Formula & Space group & System & Theory & Remark & Result \\
\hline
vanadium disilicide & P6_222 & C40 structure, uniaxial tension along [10-10], all other stress components relaxed & RPBE & - & Cauchy stress at 1% tensile strain 3.20 GPa; Cauchy stress at 2.5% tensile strain 7.46 GPa; Cauchy stress at 5% tensile strain 13.2 GPa; Cauchy stress at 7.5% tensile strain 17.6 GPa; Cauchy stress at 10% tensile strain 20.7 GPa; Cauchy stress at 12.5% tensile strain 22.7 GPa \\
niobium(III) nitride & Fm-3m & tensile axis [111], superimposed isotropic tension held at 2 GPa, remaining stresses relaxed, with the hydrostatically expanded crystal as the stress and strain reference & PBEsol & in r2SCAN the structure is unstable, or nearly so, even before it's strained & Cauchy stress at 27.5% tensile strain 63.9 GPa; Cauchy stress at 30% tensile strain 70.5 GPa; Cauchy stress at 32.5% tensile strain 76.6 GPa; Cauchy stress at 35% tensile strain 82.4 GPa; Cauchy stress at 37.5% tensile strain 87.5 GPa; Cauchy stress at 40% tensile strain 91.9 GPa \\
scandium trialuminide & Pm-3m & L12 structure, confined uniaxial strain perpendicular to (100), laterally clamped cell & RPBE & past the first instability in r2SCAN & Cauchy stress at 15% tensile strain 13.7 GPa; Cauchy stress at 18% tensile strain 14.4 GPa; Cauchy stress at 21% tensile strain 15.1 GPa; Cauchy stress at 24% tensile strain 15.7 GPa; Cauchy stress at 27% tensile strain 16.1 GPa; Cauchy stress at 30% tensile strain 16.3 GPa \\
ruthenium monosilicide & Pm-3m & uniaxial deformation normal to the (111) planes, Poisson effect suppressed & r2SCAN & - & Cauchy stress at 1.2% tensile strain 4.29 GPa; Cauchy stress at 3% tensile strain 10.1 GPa; Cauchy stress at 6% tensile strain 17.8 GPa \\
trimolybdenum silicide & Pm-3n & Cr3Si structure, under uniaxial tensile stress along [111] & PBEsol & - & Cauchy stress at 15% tensile strain 30.1 GPa; Cauchy stress at 17.5% tensile strain 31.6 GPa; Cauchy stress at 20% tensile strain 31.8 GPa; Cauchy stress at 22.5% tensile strain 31.1 GPa \\
niobium monophosphide & I4_1md & NbAs structure, under uniaxial tensile stress along [001] & PBEsol & - & Cauchy stress at 30% tensile strain 36.4 GPa; Cauchy stress at 32.5% tensile strain 37.2 GPa; Cauchy stress at 35% tensile strain 37.3 GPa; Cauchy stress at 37.5% tensile strain 36.6 GPa; Cauchy stress at 40% tensile strain 30.8 GPa \\
niobium disilicide & P6_222 & C40 structure, uniaxial tension along [2-1-10], all other stress components relaxed & RPBE & - & Cauchy stress at 15% tensile strain 25.9 GPa; Cauchy stress at 17.5% tensile strain 26.6 GPa; Cauchy stress at 20% tensile strain 26.5 GPa; Cauchy stress at 22.5% tensile strain 25.6 GPa \\
InAs & F-43m & in tension along [210], other stresses relaxed & r2SCAN & - & Cauchy stress at 15% tensile strain 8.41 GPa; Cauchy stress at 17.5% tensile strain 9.22 GPa; Cauchy stress at 20% tensile strain 9.81 GPa; Cauchy stress at 22.5% tensile strain 10.1 GPa; Cauchy stress at 24% tensile strain 10.1 GPa; Cauchy stress at 25% tensile strain 10.1 GPa \\
titanium(III) nitride & Fm-3m & ordered alloy with S on 1 of 8 N sites, neutral Ti8N7S cell of symmetry Fm-3m, in tension along [100], other stresses relaxed & PBEsol & - & Cauchy stress at 15% tensile strain 30.9 GPa; Cauchy stress at 17.5% tensile strain 30.7 GPa; Cauchy stress at 20% tensile strain 30.0 GPa \\
FeAl & Pm-3m & in tension along [111], other stresses relaxed & PBEsol & - & Cauchy stress at 15% tensile strain 28.5 GPa \\
elemental ruthenium & P6_3/mmc & ordered alloy with Ta on 1 of 16 Ru sites, neutral Ru15Ta supercell, space group P-6m2, uniaxial tension along [0001], all other stress components relaxed & PBEsol & - & Cauchy stress at 12.5% tensile strain 41.7 GPa; Cauchy stress at 15% tensile strain 40.5 GPa \\
gallium monosulfide & P6_3/mmc & β-GaS structure, uniaxial tensile stress along [0001] & r²SCAN+rVV10 & - & Cauchy stress at 1% tensile strain 0.42 GPa; Cauchy stress at 1.75% tensile strain 0.57 GPa; Cauchy stress at 2.5% tensile strain 0.62 GPa; Cauchy stress at 3.8% tensile strain 1.01 GPa \\
WC & P-6m2 & WC-type structure, under a constant hydrostatic tension of 2 GPa, in tension along [0001], other stresses relaxed, stress and strain counted from the hydrostatic state & r2SCAN & - & Cauchy stress at 1% tensile strain 9.06 GPa; Cauchy stress at 2.5% tensile strain 21.8 GPa; Cauchy stress at 5% tensile strain 40.8 GPa; Cauchy stress at 7.5% tensile strain 57.1 GPa; Cauchy stress at 10% tensile strain 70.8 GPa \\
copper & Fm-3m & ordered alloy with Pb on 1 of 16 Cu sites, Cu15Pb, no net charge, symmetry Im-3m, stretched along [110], other stresses zero & RPBE & - & Cauchy stress at 1% tensile strain 0.87 GPa; Cauchy stress at 2.5% tensile strain 1.90 GPa; Cauchy stress at 5% tensile strain 2.84 GPa; Cauchy stress at 6.2% tensile strain 3.05 GPa; Cauchy stress at 6.9% tensile strain 3.11 GPa; Cauchy stress at 7.5% tensile strain 3.06 GPa \\
germanium & Fd-3m & ordered alloy with Sn on 1 of 16 Ge sites, neutral Ge15Sn supercell, space group R3m, uniaxial tension along [111], all other stress components relaxed & RPBE & - & Cauchy stress at 1% tensile strain 1.02 GPa; Cauchy stress at 2.5% tensile strain 2.53 GPa; Cauchy stress at 5% tensile strain 4.82 GPa; Cauchy stress at 7.5% tensile strain 7.01 GPa; Cauchy stress at 10% tensile strain 8.46 GPa; Cauchy stress at 12.5% tensile strain 9.55 GPa \\
wolfram & Im-3m & ordered alloy with S on 1 of 16 W sites, neutral W15S supercell, space group P4mm, uniaxial tension along [100], all other stress components relaxed & PBEsol & the cell distorts with no load, and only one orientation of that was followed & Cauchy stress at 11.2% tensile strain 22.8 GPa; Cauchy stress at 12.5% tensile strain 22.7 GPa; Cauchy stress at 15% tensile strain 22.5 GPa; Cauchy stress at 17.5% tensile strain 21.9 GPa \\
silicon(IV) oxide & P4_12_12 & α-cristobalite, uniaxial tension along [001], other stresses relaxed & r2SCAN & past the first instability in r2SCAN & Cauchy stress at 30% tensile strain 28.2 GPa; Cauchy stress at 32.5% tensile strain 32.3 GPa; Cauchy stress at 35% tensile strain 36.5 GPa; Cauchy stress at 37.5% tensile strain 40.7 GPa; Cauchy stress at 40% tensile strain 44.9 GPa; Cauchy stress at 42.5% tensile strain 49.1 GPa \\
magnesium aluminium oxide & Fd-3m & spinel, uniaxial-stress tension along [110] & RPBE & - & Cauchy stress at 15% tensile strain 21.8 GPa \\
indium mononitride & P6_3mc & wurtzite-type, stretched along [0001] with transverse and shear stresses relaxed to zero & PBEsol & - & Cauchy stress at 1% tensile strain 1.77 GPa; Cauchy stress at 2.5% tensile strain 4.55 GPa; Cauchy stress at 5% tensile strain 9.32 GPa; Cauchy stress at 7.5% tensile strain 14.0 GPa; Cauchy stress at 10% tensile strain 18.3 GPa; Cauchy stress at 12.5% tensile strain 22.0 GPa \\
copper dialuminide & I4/mcm & C16 structure, uniaxial tension along [110], all other stress components relaxed & r2SCAN & - & Cauchy stress at 1% tensile strain 1.68 GPa; Cauchy stress at 2.5% tensile strain 3.96 GPa \\
Co & Fm-3m & in tension along [100], other stresses relaxed & r2SCAN & past the first instability in PBEsol & Cauchy stress at 35% tensile strain 37.1 GPa; Cauchy stress at 37.5% tensile strain 37.8 GPa; Cauchy stress at 40% tensile strain 38.2 GPa; Cauchy stress at 42.5% tensile strain 38.4 GPa; Cauchy stress at 45% tensile strain 38.3 GPa; Cauchy stress at 47.5% tensile strain 37.7 GPa \\
cadmium monosulfide & F-43m & [110] tensile deformation with full transverse and shear relaxation & r2SCAN & - & Cauchy stress at 1% tensile strain 0.49 GPa; Cauchy stress at 2.5% tensile strain 1.21 GPa; Cauchy stress at 5% tensile strain 2.29 GPa; Cauchy stress at 7.5% tensile strain 3.27 GPa; Cauchy stress at 10% tensile strain 4.12 GPa; Cauchy stress at 12.5% tensile strain 4.80 GPa \\
GeTe & R3m & polar rhombohedral structure, in uniaxial strain normal to (10-10), lateral lattice held & RPBE & past the peak, where the crystal may have given way & Cauchy stress at 3.8% tensile strain 1.45 GPa \\
niobium trialuminide & I4/mmm & D022, uniaxial [100] tension under a fixed hydrostatic tension of 2 GPa, all other stress components relaxed, stress and strain taken as increments from the hydrostatic state & PBEsol & past the first instability in r2SCAN & Cauchy stress at 15% tensile strain 20.9 GPa; Cauchy stress at 15.6% tensile strain 20.4 GPa; Cauchy stress at 16.2% tensile strain 19.5 GPa; Cauchy stress at 17.5% tensile strain 2.26 GPa \\
gallium monoarsenide & F-43m & ordered alloy with N on 1 of 8 As sites, neutral Ga8As7N supercell, space group F-43m, uniaxial tension along [111], all other stress components relaxed & RPBE & the structure may change to another form before the highest stress & Cauchy stress at 5.3% tensile strain 2.18 GPa; Cauchy stress at 7.8% tensile strain 3.65 GPa; Cauchy stress at 10.3% tensile strain 5.12 GPa; Cauchy stress at 12.8% tensile strain 6.34 GPa; Cauchy stress at 15.3% tensile strain 7.15 GPa; Cauchy stress at 17.8% tensile strain 7.33 GPa \\
molybdenum monophosphide & P-6m2 & WC structure, under uniaxial tensile stress along [0001] & PBEsol & - & Cauchy stress at 15% tensile strain 31.6 GPa \\